S (sulfur) (P21/c), P = 2 GPa
functional: B1WC
computed smallest direct gap: 3.218 eV

AgCuAl2S4 (I-42m), ε_biax = +1.5% in the (001) plane, all other strains zero
functional: PBEsol
computed smallest direct gap: 1.138 eV

Li5NCl2 (Immm)
functional: PBEsol
computed smallest direct gap: 2.513 eV

Sb4S3Se3, sheet
functional: HSE06@PBE
computed smallest direct gap: 1.890 eV

Lu3Cu3SeS5 (P31m)
functional: DSH
computed smallest direct gap: 3.478 eV

Mg4ZnSeTe4 (Cm)
functional: revM06
computed smallest direct gap: 4.350 eV

InAl7As7P (Cm), -1.5% isotropic strain within the (100) plane
functional: r2SCAN
computed smallest direct gap: 1.641 eV

ScZrNO2 (I212121)
functional: PBE0
computed smallest direct gap: 4.572 eV